Within PBEsol, cubic Laves phase Al2Y (remark: not checked against measurements) is found to have a S_F, summed over both spins of 18.1 Å⁻², a v_F (Fermi-surface average) of 4.38 ×10⁵ m/s and a density of states at the Fermi level of 0.711 states/(eV atom).

Within harmonic transition-state theory on rev-vdW-DF2, the reaction Ru(chd)(CO)* → Ru(CO)* + chd* on Ru(10-15) (chd: 1,3-cyclohexadiene) (remark: this method missed its lab check on barriers) is found to have a log10 of the forward rate coefficient in s⁻¹ at 200 °C of 6.6, a log10 of the forward rate coefficient in s⁻¹ at 300 °C of 7.9, a log10 of the forward rate coefficient in s⁻¹ at 400 °C of 8.8 and a log10 of the reverse rate constant in s⁻¹ at 300 °C, per site at unit coverages of 4.8.